Computed values

Calculations on a Si_{Sb} center in Zr5RuSb3 in P6_3/mcm (1 in 12) with PET-MAD-S 1.6 (machine-learned potential) yield a substitution energy of 0.1 eV.

Calculations on a F_{O} center (site 4 of 6) in AlNbO4 in P2 (1 in 24) with DFT-r2SCAN yield a substitution energy of 0.8 eV.

With r2SCAN+D3(BJ)-ATM, we obtain for a Hf_{Lu} center in LuCuO2 in R-3m (1 in 7) a substitution energy of 2.0 eV.

With BEEF-vdW, we obtain for a Cd_{Sn} center in La2Sn2O7 pyrochlore (1 in 8) (remark: doubtful: it includes the strain energy of another functional's geometry) a substitution energy of 5.0 eV.

With DFT-r2SCAN, we obtain for a Bi_{Se} center in Mg2CdHgSe4 in I-42m (1 in 16) (remark: doubtful) a substitution energy of 3.0 eV.

Calculations on an Au_{Pt} center in Ba2PtZn2 in C2/m (1 in 6) with PET-OMat-S (machine-learned potential) yield a substitution energy of 0.3 eV.

Calculations on a Na-for-Co substitution in Co2Ta in Fd-3m (substitution level 1/16) with SOGGA yield a substitution energy of 4.6 eV.

With SevenNet-0 (machine-learned potential), we obtain for a Si_{In} center (site 3 of 3) in Pt3In2 in P6_3/mmc (1 in 16) a substitution energy of -0.2 eV.